With r2SCAN, we obtain for the 237Np Mössbauer parameters of Np1 O8 Pb2 Te1 [P2_1/c] an isomer shift (IS) at the Np site relative to NpAl2 of -56 mm/s. Calculations on the 237Np Mössbauer spectrum of LiNpCl5 [C2/c] with r2SCAN yield an isomer shift (IS) at the Np site relative to NpAl2 of -3 mm/s. With r2SCAN+rVV10, we obtain for the 237Np Mössbauer parameters of Np2 Rb1 S8 Sb1 [Cm] an isomer shift (IS) at the Np site relative to NpAl2 of 2 mm/s. Calculations on the 237Np Mössbauer parameters of NaCl-type NpS with r2SCAN yield an isomer shift (IS) at the Np site relative to NpAl2 of 28 mm/s. Calculations on the 237Np Mössbauer parameters of Np1 Rb3 S8 Tb3 [R-3m] with r2SCAN+rVV10 yield an isomer shift (IS) at the Np site relative to NpAl2 of -4 mm/s. Calculations on the 237Np Mössbauer parameters of Na3 Np2 Pa1 Te6 [C2/m] with r2SCAN+rVV10 yield an isomer shift (IS) at the Np site relative to NpAl2 of 25 mm/s. With r2SCAN, we obtain for the 237Np Mössbauer parameters of Fe2 Ge2 Np1 [C2/m] an isomer shift (IS) at the Np site relative to NpAl2 of 15 mm/s. With r2SCAN+rVV10, we obtain for the 237Np Mössbauer parameters of Mn1 Np2 Rb2 Te6 [C2/m] an isomer shift (IS) at the Np site relative to NpAl2 of 10 mm/s.